Task: estimate the DFT (r2SCAN) result for Ti5Si3 on InGaP2(110).
Answer: interface energy per unit area 0.216 J m⁻²

Q: What does DFT (r2SCAN) give for AlGaAs2 (001) covered by Ag?
A: The interface energy per unit area is 0.982 J m⁻².

Task: estimate the DFT (r2SCAN) result for BeTe (110) covered by TaC.
Answer: interface energy per unit area 1.50 J m⁻²

Task: estimate the DFT (r2SCAN) result for BAs (001) covered by ZrN.
Answer: interface energy per unit area 0.988 J m⁻²

Task: estimate the DFT (r2SCAN) result for Si (111) covered by Ti3SiC2.
Answer: interface energy per unit area 0.903 J m⁻²

Task: estimate the DFT (r2SCAN) result for BeTe (001) covered by Ca.
Answer: interface energy per unit area -2.33 J m⁻²

Task: estimate the DFT (r2SCAN) result for InAlAs2 (110) covered by Re.
Answer: interface energy per unit area 1.43 J m⁻²

Q: What does DFT (r2SCAN) give for AlP (110) covered by TiSi2?
A: The interface energy per unit area is 1.50 J m⁻².

Q: What does DFT (r2SCAN) give for AlP (001) covered by GdSi?
A: The interface energy per unit area is -0.0267 J m⁻².

Q: What does DFT (r2SCAN) give for Ti5Ge3 on Si(001)?
A: The interface energy per unit area is 0.594 J m⁻².

Q: What does DFT (r2SCAN) give for Rh2Si on Si(111)?
A: The interface energy per unit area is 0.288 J m⁻².

Task: estimate the DFT (r2SCAN) result for InGaAs2 (001) covered by Tm.
Answer: interface energy per unit area -3.85 J m⁻²

Task: estimate the DFT (r2SCAN) result for BAs (001) covered by Pd2Si.
Answer: interface energy per unit area 0.823 J m⁻²

Q: What does DFT (r2SCAN) give for Be on AlGaSb2(001)?
A: The interface energy per unit area is 1.57 J m⁻².

Q: What does DFT (r2SCAN) give for Pb on AlGaSb2(001)?
A: The interface energy per unit area is 0.419 J m⁻².

Q: What does DFT (r2SCAN) give for ZnS (110) covered by Sr?
A: The interface energy per unit area is -3.95 J m⁻².

Task: estimate the DFT (r2SCAN) result for CdSe (10-10) covered by Zn.
Answer: interface energy per unit area 0.295 J m⁻²

Task: estimate the DFT (r2SCAN) result for SiGe (110) covered by Sc3Si5.
Answer: interface energy per unit area 0.894 J m⁻²

Task: estimate the DFT (r2SCAN) result for BP (110) covered by Os.
Answer: interface energy per unit area 2.53 J m⁻²

Q: What does DFT (r2SCAN) give for Ga2AsSb (001) covered by TiGe2?
A: The interface energy per unit area is 0.980 J m⁻².

Task: estimate the DFT (r2SCAN) result for CdSe (10-10) covered by ZrSi.
Answer: interface energy per unit area 0.155 J m⁻²

Q: What does DFT (r2SCAN) give for PtSi on AlGaSb2(110)?
A: The interface energy per unit area is 0.205 J m⁻².

Task: estimate the DFT (r2SCAN) result for Si (001) covered by Lu.
Answer: interface energy per unit area -2.14 J m⁻²

Task: estimate the DFT (r2SCAN) result for Mo3Si on CdZnTe2(001).
Answer: interface energy per unit area 1.77 J m⁻²